With DFT-r2SCAN, we obtain for orthorhombic AlCu$_2$Nd (space group No. 62) (remark: 4f moments left out) a net magnetic moment μ of 0.0 μB per atom. Calculations on orthorhombic BaCl$_2$ (space group No. 62) with diffusion Monte Carlo on cohesion (with LDA's fixed nodes, against r2SCAN) yield a change in cohesive energy on going from DFT to diffusion QMC of 0.03 eV per atom.